First-principles data

Task: estimate the PBEsol result for Mg2CuAlS4 (I-42m) (cell parameters taken from Mg2CuAlSe4).
Answer: elastic tensor component C33 60.13 GPa, elastic tensor component C44 29.09 GPa, ν (Hill average) 0.222, polycrystalline P-wave velocity 5.106 km s⁻¹, polycrystalline shear wave velocity 3.054 km s⁻¹ and Debye temperature Θ_D from the average sound velocity 350.5 K

Task: estimate the PBEsol result for CsYO2 (P63/mmc) (at 10 GPa).
Answer: elastic tensor component C33 212.7 GPa, elastic tensor component C44 38.99 GPa, ν (Hill average) 0.310, polycrystalline P-wave velocity 5.702 km s⁻¹, polycrystalline shear wave velocity 2.994 km s⁻¹ and Debye temperature Θ_D from the average sound velocity 392.6 K

Task: estimate the rVV10 result for BaBi4O6Br2 (I4/mmm).
Answer: elastic tensor component C33 41.93 GPa, elastic tensor component C44 18.97 GPa and ν (Hill average) 0.270

Q: What does PBEsol give for ordered TiCuGe0.5Si0.5Sb (P-4m2) (cell parameters taken from Zr2Cu2GeSiSb2)?
A: The elastic tensor component C33 is 82.87 GPa, the elastic tensor component C44 is 40.40 GPa, the ν (Hill average) is 0.286, the polycrystalline P-wave velocity is 4.287 km s⁻¹, the polycrystalline shear wave velocity is 2.345 km s⁻¹ and the Debye temperature Θ_D from the average sound velocity is 297.6 K.